Computed values

PBEsol run on Cd2MgF6 in P-3m1 finished: ε_s = 15.1
PBEsol run on rhombohedral Al3InO6 in R3 finished: ε_s = 11.7
LDA run on ZrO2 in Pca21 finished: ε_s = 24.1; vs lab value: ZrO2 (phase not stated): static permittivity 24
PBE run on tetragonal Al2AsP in P-4m2, in the Ga2AsP lattice finished: ε_s = 11.0
PBE+D3 run on rocksalt CaTe finished: ε_s = 12.6
PBEsol run on orthorhombic KNaS in Pnma finished: ε_s = 8.4
r2SCAN run on wurtzite AgBr finished: ε_s = 6.3; vs lab value: AgBr (bromirite, Fm-3m): static permittivity 12.4
r2SCAN run on monoclinic H2KNaS2 in Pm, biaxial ε_∥ = -1.5%, (001) plane finished: ε_s = 10.9
PBEsol run on MgSnN2 in R-3m finished: ε_s = 22.0
LDA run on monoclinic Hf3O8Zr in P2/m finished: ε_s = 26.6
r2SCAN run on spinel CdS4Y2 in Fd-3m, biaxial ε_∥ = +3%, (001) plane finished: ε_s = 13.8
PBEsol run on cubic AlSb in F-43m finished: ε_s = 13.3; vs lab value: static permittivity 11.22 (zincblende)
PBEsol run on trigonal AlN2Sc in P3m1 finished: ε_s = 11.8
PBE run on tetragonal Ba2O6ScTa in P4/mmm, in the Ba2AlTaO6 lattice (remark: doubtful) finished: ε_s = 67.7
PBE+D3(BJ) run on monoclinic S3Se5Sn4 in Cm, uniaxially strained by +1.5% along [001] (remark: doubtful) finished: ε_s = 18.5
PBE run on trigonal La2LuO6Y in P3m1 finished: ε_s = 29.9